{"formula": "InP (indium monophosphide)", "case": "v_P-v_In associate, charge 0, atom: P with 3 In at 2.52 to 2.54 Å, 2.2 Å from the defect", "xc": "r2SCAN meta-GGA", "Bader charge of P (ground state) [e]": -0.67, "change in the Bader charge of P (from the perfect crystal) [e]": 0.15}